First-principles data

1. beta-Ge3N4 [P63/m], +2.25% uniaxial strain along [1-100]: DFT (LDA) electron band mass 0.25 mₑ
2. tetragonal SnZr2Pb3O9 [P4/mmm, no. 123], P = 4 GPa: MS2 (remark: doubtful) electron band mass 0.27 mₑ
3. Sr2TiPbO6 [P4/mmm]: DFT (PBEsol) electron band mass 0.21 mₑ
4. orthorhombic ordered ZnSe0.6Te0.4 [Imm2, no. 44], +2% uniaxial strain parallel to [001]: PBE+D3(BJ) electron band mass 0.08 mₑ
5. β-Sn3N4 [P63/m, no. 176]: SCAN electron band mass 0.10 mₑ
6. GeTe, two-dimensional crystal, biaxial in-plane strain ε = -3%: RPBE electron band mass 0.11 mₑ
7. Mg4TeSe3 [P-43m]: DFT (PBEsol) electron band mass 0.21 mₑ
8. Cd5Se2Te3 [I-4m2]: r2SCAN+rVV10 electron band mass 0.09 mₑ
9. monoclinic ScLuSi2O7 [C2, no. 5], sheared by +3.6% between the [010] and [001] axes: DFT (PBEsol) electron band mass 2.09 mₑ
10. rhombohedral AlInO3 [R3, no. 146], biaxially strained by +1.5% in the (0001) plane: DFT (LDA) electron band mass 0.27 mₑ
11. Y3BiO4Se2 [Amm2], +1% biaxial strain in the (010) plane, other dimensions held: DFT (LDA) (remark: doubtful) electron band mass 0.98 mₑ
12. trigonal MgBeO2 [P3m1, no. 156]: AM05 electron band mass 0.40 mₑ
13. cubic TiHfLaKO6 [F-43m, no. 216]: r2SCAN+rVV10 (remark: doubtful) electron band mass 0.67 mₑ
14. cubic ordered Mg0.75Zn0.25Se [P-43m, no. 215]: DFT (PBEsol) electron band mass 0.16 mₑ
15. monoclinic ScYO3 [P2/m, no. 10], biaxially strained by +0.5% in the (001) plane: DFT (PBE) electron band mass 1.37 mₑ
16. orthorhombic SiCO4 [Cmmm, no. 65]: r2SCAN+rVV10 electron band mass 0.44 mₑ
17. monoclinic Hg3S2Se [C2, no. 5]: PBE+D3(BJ) electron band mass 0.73 mₑ
18. K2SnCl6 [P21/c]: DFT (r2SCAN) electron band mass 0.78 mₑ
19. trigonal ordered In0.125Ga0.875Se [P3m1, no. 156], sheared by +2.4% between the [1-100] and [0001] axes: PBE+D3(BJ) electron band mass 0.10 mₑ
20. α-quartz SiO2 [P3221], -2.4% biaxial strain in the (0001) plane: DFT (PBEsol) electron band mass 0.49 mₑ; vs experiment: SiO2 (amorphous): electron mass 0.5 m_e (film, tunnelling effective mass, thermally grown thin oxide, Fowler-Nordheim tunnelling)
21. ScBN2 [Pmmn], on the lattice of AlBN2: rev-vdW-DF2 electron band mass 0.66 mₑ
22. rhombohedral Nb2LiNaO6 [R3, no. 146], +2% equibiaxial strain in (0001), other strain components zero: DFT (r2SCAN) electron band mass 1.12 mₑ
23. rhombohedral Al6GaAs7 [R3m, no. 160]: DFT (r2SCAN) electron band mass 0.12 mₑ
24. Fe3AlO6 [R3]: DFT (PBE) (remark: doubtful) electron band mass 3.78 mₑ
25. tetragonal Ag5FI4 [I4/mmm, no. 139]: GFN1-xTB (tight binding) electron band mass 0.59 mₑ
26. BiCdO2Cl, two-dimensional crystal: DFT (PBEsol) (remark: doubtful) electron band mass 2.57 mₑ
27. Al3PAs2 [P3m1]: DFT (LDA) electron band mass 0.32 mₑ
28. monoclinic AlGaY2As4 [Cm, no. 8]: DFT (PBE) electron band mass 0.09 mₑ
29. MgZnGe2O6 [R3]: DFT (PBEsol) electron band mass 0.28 mₑ
30. trigonal ordered HfS0.5Se1.5 [P3m1, no. 156]: rev-vdW-DF2 electron band mass 0.49 mₑ
31. monoclinic Al3YO6 [C2/m, no. 12], biaxially strained by -1.2% in the (001) plane: DFT (r2SCAN) electron band mass 0.41 mₑ
32. monoclinic ordered Ge0.5Si2.5N4 [Pm, no. 6], -1% uniaxial strain parallel to [010]: DFT (PBEsol) electron band mass 0.75 mₑ